First-principles data

revPBE+D3 gives calcium tantalum oxynitride [Pmc2₁] an E_f of -2.41 eV per atom.